orthorhombic IrZrSi (space group Pnma), r2SCAN structure, axes b < a < c
functional: HSE06 + Boltzmann transport with a constant mean free path
remark: not checked against measurements
transverse orbital magnetoresistance Δρ/ρ at Bλ = 100 T nm (averaged over three axes): 1.1 %
transverse orbital magnetoresistance Δρ/ρ at Bλ = 1000 T nm (averaged over three axes): 32 %
longitudinal orbital MR (three-axis average, field × mean free path = 100 T nm): 0.75 %
longitudinal orbital MR (three-axis average, field × mean free path = 1000 T nm): 18 %

gas-phase abstraction Ir(acac)(cod) + OH → Ir(cyclo[CH2CH2CHCHCH2CHCHCH])(acac) + H2O, acac: acetylacetonate, cod: 1,5-cyclooctadiene
functional: ωB97M-V//ωB97X-D3(BJ)
remark: this method missed its lab check on transition metals' reaction enthalpies
enthalpy of reaction at 298 K: -107.9 kJ/mol
ΔG of reaction at 100 °C and 1 bar: -115.7 kJ/mol
ΔG of reaction at 200 °C and 1 bar: -118.0 kJ/mol
ΔG of reaction at 300 °C and 1 bar: -120.3 kJ/mol
ΔG of reaction at 400 °C and 1 bar: -122.6 kJ/mol

cubic calcium difluoride (space group Fm-3m), Hf_Ca
functional: r2SCAN with HSE06 band edges
zero-phonon line energy E_ZPL for capture of a hole by the defect with charge +1: 6.98 eV
Franck–Condon shift for hole capture at charge +1: 1.64 eV
average phonon energy ⟨ħω⟩ for hole trapping at a defect of charge +1: 55 meV
lower bound to the Huang-Rhys S factor for hole capture at a centre in charge state +1: 29.6
classical barrier for nonradiative hole capture in charge state +1: 4.35 eV
emission bandwidth at 300 K for hole capture by a center of charge +1: 0.80 eV

the reaction cyclo[CCCH2CHCCCHCH]* → cyclo[CCCHCHCCCHCH]* + H* on Al/Ir-terminated IrAl(110)
functional: rev-vdW-DF2
stretched C-H bond length in the TS geometry (bond breaking): 1.50 angstrom
magnitude of the imaginary vibrational wavenumber at the saddle point, slab kept rigid: 876 cm-1
transition-state net Bader charge of the adsorbate: -1.78 e
ΔE_ZPE‡ for the forward reaction: -0.16 eV

gaseous GaH2F, name: fluorodihydridogallium
functional: B2GP-PLYP-D3(BJ)//ωB97X-D3(BJ)
remark: not checked against measurements
adiabatic ionization potential with rearrangement of the cation: 9.34 eV
EA (adiabatic): 0.42 eV
vertical detachment energy of the anion: 1.35 eV

elemental silicon, (O_i–F_i) defect complex, charge 0, spin 1/2, about Cs symmetry, nucleus: Si with 4 Si at 2.34 to 2.36 Å, 5.39 Å from the atom with the most spin, mean of 2 alike
functional: DFT-HSE06
remark: this charge is never the stable one; the isotropic part lacks core polarization
weakest principal silicon-29 hyperfine coupling: -50.5 MHz
intermediate-magnitude principal value of the ²⁹Si hyperfine tensor: -50.6 MHz
silicon-29 hyperfine interaction along the principal axis of strongest coupling: -60.1 MHz

rutile TiO2 with 2 Al for Ti and 1 O vacancy in 8 formula units, lowest arrangement found, (001) film at -1% biaxial strain, space group Cm, the ideal rutile cell's axes a ≤ b, single domain at 0 K and fixed strain
functional: DFT-PBEsol
remark: the same calculation in r2SCAN+rVV10 missed its lab check; undoped rutile TiO2 comes out much too soft
effective out-of-plane k value over ±1 MV/cm: 72.9
out-of-plane induced polarization at 1 MV/cm (stiffer sense): 5.98 μC cm⁻²
energy density ∫E dP on charging to 1 MV/cm in the stiffer of the two out-of-plane directions: 2.87 J/cm³

copper interstitial in amorphous HfO2, charge +2, mean over cells' lowest sites
functional: DFT-r2SCAN
remark: this method missed its lab check; a learned potential made the glass
minimum interatomic distance to Cu: 1.85 angstrom

molecular O2 interstitial defect in amorphous InGaO (In/Ga = 1/5), at a site beside a void where it rests at charge 0 as a triplet O2 molecule, with O bonded to no metal, and O bonded to no metal
functional: DFT-r2SCAN
remark: a learned potential made the glass; not checked against measurements, and a related check on crystals missed; one site in one model; includes a lasting rearrangement of the glass
correlation energy U including structural relaxation: 0.30 eV

low-cristobalite SiO2(101) (single-silanol coverage: 4.9 nm⁻²), band of the antisymmetric deformation of SiH3 bonded to O (2 modes per cell) at the reacting site after the step O-H* + SiH3(NiPr2) → O-SiH3* + HNiPr2, 1.6 nm² cell
functional: r2SCAN+rVV10
remark: such values missed their lab check in r2SCAN+rVV10; the product may have lower forms
lowest harmonic normal-mode frequency within the band: 961 cm-1
highest harmonic frequency in the band: 968 cm-1

gaseous Sc(CH3N(CH3)NH)Cl2
functional: ωB97X-D3(BJ)
total dipole moment: 5.76 D

pre-abstraction complex for WOCl4 + CH3 → WOCl3 + CH3Cl (gas phase), doublet
functional: ωB97X-D3(BJ)
entropy difference ΔS vs. free reactants (298 K, 1 bar): -107.2 J/(mol K)
length of the additional W-C bond between the two reactants: 2.92 angstrom
order of the additional tungsten-carbon bond between the two reacting species from Mayer analysis: 0.30
sum of Hirshfeld atomic charges Σq over the fragment from reactant 1: -0.08 e
sum of atomic spin populations over the first reactant: 0.17

α-AlF3(01-12) at its fivefold-coordinated site, ligand transfer F* + GaCl3 → Cl* + GaFCl2, which hands Cl to a top Al atom (originally bonded to 5 F), 1.92 nm² cell
functional: r2SCAN+rVV10
ZPVE correction to the adsorption energy before reaction: 0.05 eV

MoOBr3 adsorbed on Mo(110) precovered with 8.9 C per nm², 1.12 nm² cell
functional: optB88-vdW//rev-vdW-DF2
remark: the same calculation in rev-vdW-DF2 missed its lab check on clean surfaces; the surface itself rearranges; an adsorbed state may be short-lived; the layer has a lower arrangement that the search missed; may include a further rebuilding of the surface
adsorption energy, with more negative values meaning stronger binding: -5.76 eV
change in adsorbate binding energy from the clean surface (positive = weakened, negative = strengthened): 0.05 eV

a-Si3N4 with 4.3 NH2/nm² and 4.3 NH/nm², reaction N-H* + Si(nPr)(OMe)3 → N-Si(nPr)(OMe)2* + MeOH (Si(nPr)(OMe)3 = trimethoxy(propyl)silane), 1.16 nm² cell, gas at 10 Pa
functional: transition-state theory on rev-vdW-DF2//r2SCAN+rVV10
remark: not checked against measurements; its edge-sharing tetrahedra may be unusually reactive; one patch of a glass that a learned potential made; the slab has a lower form
E_A (Arrhenius) for volatile product desorption at 250 °C: 0.37 eV
log10 of the desorption rate constant of the gaseous product in s⁻¹ at 250 °C: 11.9

an isolated pair of neutral Sn and Ta atoms, lowest electronic state found
functional: scalar-relativistic r2SCAN
E_HOMO at R = 0.9 Å: -4.49 eV
E_HOMO at R = 1 Å: -4.77 eV
E_HOMO at R = 1.1 Å: -4.69 eV
E_HOMO at R = 1.2 Å: -5.28 eV
E_HOMO at R = 1.3 Å: -5.21 eV
E_HOMO at R = 1.4 Å: -5.02 eV

alpha-quartz GeO2 (space group P3121), Cl on O's site
functional: DD-RSH-CAM
remark: a further charge may be stable; this method missed its lab check
highest stable defect charge state: 1 e
minimum stable charge state: -1 e

reaction Rh(acac)(CO)2* + O* → Rh(CH3C(O)CHC(CH2)O)(CO)2* + OH* on Rh(111), acac: acetylacetonate
functional: rev-vdW-DF2
remark: this method missed its lab check; the barrier may be too low, as DFT didn't follow the whole path
activation energy relative to the separately adsorbed reactants: 0.93 eV

a-InGaZnO4, Zn atom (bonded to 4 O; 2.89 Å from the defect) at an O vacancy (charge 0; the missing O was bonded to 2 In and 1 Zn; nearest metals In at 1.8 Å, In at 1.8 Å, Zn at 2.9 Å, Zn at 3.4 Å and Ga at 3.6 Å)
functional: HSE06 on r2SCAN geometries
remark: such values missed their lab check; a learned potential made the glass
⁶⁷Zn quadrupolar coupling constant C_Q: -19.2 MHz

clean Si0.5Ge0.5(001)-(2×1) strained to Si (−2.0%), reaction AsH3(g) → AsH2* + H* (dissociative adsorption; AsH2 goes to the Ge atom and H to the Si atom) at the two atoms of one dimer (bare Si and bare Ge), 2.36 nm² cell
functional: RPBE//r2SCAN+rVV10
remark: not checked against measurements; one random arrangement of the alloy; the adsorbed state is at another site
adsorption energy before reaction (negative if bound): -0.43 eV

cubic nickel (space group Fm-3m), Cr on Ni's site at the 1/2⟨110⟩ edge dislocation, Burgers vector 1/2⟨110⟩, line along ⟨112⟩, glide plane (111), one defect per 8.7 Å of line
functional: r2SCAN on RPBE geometries
remark: this method missed its lab check; the guest's moment changes sign between sites or methods
defect–dislocation binding energy, positive for attraction: 0.23 eV

substitutional N at the O site in a-InGaZnO with In:Ga:Zn = 3:1:2, at an O site originally bonded to In at 2.08 Å, In at 2.09 Å, In at 2.12 Å, Fermi level at the conduction band minimum, against ½N2 and ½O2
functional: DFT-r2SCAN
remark: a learned potential made the glass; not checked against measurements, and a related check on crystals missed; a single hole may be bound too weakly; one site in one model
E^f (q = 0): 4.48 eV

atomic oxygen adsorbed as a layer on Al-terminated Al3Ta(110), 1.4 nm² cell
functional: RPBE//rev-vdW-DF2
remark: not checked against measurements; the surface itself rearranges; may be far too high, as forms that rebuild the surface were set aside
E_f per adsorbate at 21.5 nm⁻² (average, referenced to O2(g)): -3.61 eV

LaCl3(10-10), reaction La* + Cl* + Hhfac(g) → La(hfac)* + HCl(g) at a top La atom (originally bonded to 8 Cl), 1.96 nm² cell
functional: RPBE//r2SCAN+rVV10
remark: not checked against measurements
energy of reaction for ligand uptake: 0.35 eV